Computed values

1. Ba1 K3 Mo2 Nb2 O12 (Fdd2, No. 43): PBEsol formation energy -2.48 eV per atom
2. Mg3 N3 Sc1 (R-3m, No. 166): r2SCAN magnetic moment 0.00 μB per atom
3. Fe2CH4S3 (Cmcm, No. 63): HSE06 computed lowest direct bandgap 2.12 eV
4. marcasite-type cobalt diselenide, double counting: fixed, kelvin: 600: r²SCAN+DMFT at 600 K with a fixed double counting, paramagnetic paramagnetic DMFT band gap 0.0 eV; vs experimental value: CoSe2 (phase not stated): band gap = 0 eV (a metal, no gap)
5. (110)-oriented Ta3 W1 surface (P4/nmm, No. 129): r2SCAN E_surf 2.76 J m-2
6. GdCo (I41/amd), (105) surface: r2SCAN E_surf 1.41 J m-2
7. Au2 Mn1 Sn3 (P3m1, No. 156): r2SCAN V/N 24.1 Å^3/atom
8. Cs4Sb2IBrCl10 (Cmmm), (102) surface: r2SCAN E_surf 0.13 J m-2
9. H6 Ir1 Li3 (P-31m, No. 162), start: r²SCAN: GW (G0W0 from r²SCAN) computed band gap E_g 5.94 eV
10. Li2 N5 Ti2 V1 (Cmc21, No. 36): r2SCAN formation energy -1.33 eV per atom
11. In1 Rb1 Te2 (C2/c, No. 15): HSE06 computed band gap E_g 2.21 eV
12. C2 Cr1 Ti1 (P63/mmc, No. 194): r2SCAN maximum local moment m_max 0.62 μB, J_s 0.00 T, absolute value of the spin polarization at E_F 0.00 %, energy gain of the FM state over the most stable alternative spin configuration -5 meV per magnetic atom
13. N5 Nb4 V1 (P63/mmc, No. 194): r2SCAN computed band gap E_g 0.00 eV
14. MgNi2Bi (Amm2): r²SCAN+rVV10 formation energy -0.04 eV per atom
15. Na2OsF7 (P-3): r2SCAN formation energy -2.44 eV per atom
16. K1 Li1 Mg2 Sb2 (P-3m1, No. 164): HSEsol V/N 27.4 Å^3/atom
17. As1 Cu1 Fe1 I1 (P4/nmm, No. 129): r²SCAN+rVV10 formation energy -0.02 eV per atom
18. ZrNb3Mn8 (Cm), (101) surface: r2SCAN E_surf 2.32 J m-2
19. La6 O10 (C2/m, No. 12): r2SCAN formation energy -3.46 eV per atom
20. (001)-oriented Br4 K1 Tl1 surface (P212121, No. 19): r²SCAN+rVV10 E_surf 0.20 J m-2
21. (10-10)-oriented In1 Na1 Sb1 surface (P-3m1, No. 164): r²SCAN+rVV10 E_surf 0.53 J m-2
22. YMoO3 (Pnma), (010) surface: r²SCAN+U (remark: may be polar) E_surf 1.90 J m-2
23. Fe3Rh4In (P4/mmm): r²SCAN+DMFT at 600 K with a fixed double counting, paramagnetic maximum instantaneous local moment along a single axis (DMFT) 3.07 μB, largest long-lived local moment of the paramagnet along a single axis from dynamical mean-field theory 2.92 μB
24. Al1 C1 Fe2 (R-3m, No. 166): PBEsol maximum local moment m_max 1.01 μB, J_s 0.00 T, absolute value of the spin polarization at E_F 0.00 %, energy gain of the FM state over the most stable alternative spin configuration -17 meV per magnetic atom